When monoclinic Cd$_4$K$_2$Cs$_2$AsP$_3$ in Cm (under 0.5 GPa) is calculated with HSE06, the calculated smallest direct gap is 0.862 eV.
We ran GW (G0W0@r2SCAN) on monoclinic SbNTe in P2$_1$/c ((001) in-plane biaxial strain of +1%) (remark: doubtful: the cells may differ in a second way, such as a distortion that only some of them made, so their differences needn't come from the stated change) and found that its calculated smallest direct gap is 1.723 eV.
We ran r2SCAN on rhombohedral ScCsSe$_2$ in R-3m (lattice fixed to that of CsScS$_2$) and found that its calculated smallest direct gap is 2.397 eV.
We ran PBEsol on Rb3KSe2 in P-4m2 and found that its calculated smallest direct gap is 1.873 eV.